Simulation summary

CaAu4As [F-43m] by r²SCAN -> dNN(Au–Au) 2.77 angstrom, closest Au–As contact distance 3.25 angstrom, closest Ca–Au contact distance 3.25 angstrom
LaCo2CmO6 [Pmc21, orthorhombic] by r²SCAN+U -> closest Co–O contact distance 1.92 angstrom, closest curium–oxygen separation 2.35 angstrom, closest La–O contact distance 2.40 angstrom
Pb2OICl [Cmme, orthorhombic] by r²SCAN+rVV10 -> closest Pb–O contact distance 2.36 angstrom, closest Pb–Cl contact distance 2.92 angstrom, closest Pb–I contact distance 3.42 angstrom
RbPTeSe3 [C2/m, monoclinic] by r²SCAN+rVV10 -> closest P–Se contact distance 2.14 angstrom, closest Te–Se contact distance 2.78 angstrom, closest Rb–Se contact distance 3.47 angstrom
PbU2Se5 [P21/c] by r²SCAN+rVV10 -> closest U–Se contact distance 2.80 angstrom, closest Pb–Se contact distance 2.92 angstrom
TiPt2Zn [I4/mmm, tetragonal] by r²SCAN -> closest Pt–Zn contact distance 2.72 angstrom, closest Ti–Pt contact distance 2.72 angstrom
Ca2La3Mg2 [Cmmm, orthorhombic] by r²SCAN -> closest Ca–Mg contact distance 3.42 angstrom, closest La–Mg contact distance 3.44 angstrom, dNN(La–La) 3.69 angstrom
C20H20CdN2O8 [P-1, triclinic] by r²SCAN+rVV10 -> closest H–O contact distance 0.98 angstrom, closest H–C contact distance 1.08 angstrom, closest C–O contact distance 1.24 angstrom, closest N–C contact distance 1.34 angstrom, dNN(C–C) 1.38 angstrom, closest Cd–O contact distance 2.30 angstrom
MnAlCl5 [C2/c] by r²SCAN+U+rVV10 -> closest Al–Cl contact distance 2.15 angstrom, closest Mn–Cl contact distance 2.43 angstrom
Ce3Si2S8I [C2/c, monoclinic] by r²SCAN -> closest Si–S contact distance 2.11 angstrom, closest Ce–S contact distance 2.92 angstrom, closest Ce–I contact distance 3.30 angstrom
Sr8AgZn2 [C2/m, monoclinic] by r²SCAN -> closest Sr–Zn contact distance 3.25 angstrom, closest Sr–Ag contact distance 3.41 angstrom
In4(P2S6)3 [P21/c] by r²SCAN+rVV10 -> closest P–S contact distance 2.01 angstrom, closest In–S contact distance 2.57 angstrom
RaGaSnH [P3m1, trigonal] by r²SCAN+rVV10 -> closest Ga–H contact distance 1.71 angstrom, closest Ga–Sn contact distance 2.73 angstrom, closest Ra–H contact distance 2.73 angstrom
Ca3Ac2Sb3O14 [C2/m, monoclinic] by r²SCAN -> closest Sb–O contact distance 1.94 angstrom, closest Ca–O contact distance 2.23 angstrom, closest Ac–O contact distance 2.39 angstrom
NaNpVCl6 [P-31c, trigonal] by r²SCAN+U+rVV10 -> closest V–Cl contact distance 2.50 angstrom, closest Np–Cl contact distance 2.74 angstrom, closest Na–Cl contact distance 2.79 angstrom
Rb2Tl2S3 [C2/m, monoclinic] by r²SCAN+rVV10 -> closest Tl–S contact distance 2.66 angstrom, closest Rb–S contact distance 3.28 angstrom
Ba6Bi2AsSe [P21/c] by r²SCAN+rVV10 -> closest Ba–As contact distance 3.16 angstrom, closest Ba–Se contact distance 3.21 angstrom, closest Ba–Bi contact distance 3.55 angstrom
CaAu6In [Pm-3] by r²SCAN -> dNN(Au–Au) 2.68 angstrom, closest Au–In contact distance 3.01 angstrom, closest Ca–Au contact distance 3.02 angstrom
RbPu2F8 [C2/m, monoclinic] by r²SCAN+U -> closest Pu–F contact distance 2.30 angstrom, closest Rb–F contact distance 2.86 angstrom
KTl2ZnF5 [Immm, orthorhombic] by r²SCAN -> closest Zn–F contact distance 1.99 angstrom, closest Tl–F contact distance 2.75 angstrom, closest K–F contact distance 2.93 angstrom
Fr4PdSi2O7 [P-1, triclinic] by r²SCAN -> closest Si–O contact distance 1.59 angstrom, closest Pd–O contact distance 2.05 angstrom, closest Fr–O contact distance 3.05 angstrom
Pt5InSb [P4/mmm, tetragonal] by r²SCAN -> closest Pt–Sb contact distance 2.68 angstrom, closest Pt–In contact distance 2.84 angstrom, dNN(Pt–Pt) 2.84 angstrom
YbRu [Pm-3m] by r²SCAN -> closest Yb–Ru contact distance 2.88 angstrom
Mn2Co2Al7 [C2/m] by r²SCAN -> closest Mn–Al contact distance 2.43 angstrom, closest Co–Al contact distance 2.46 angstrom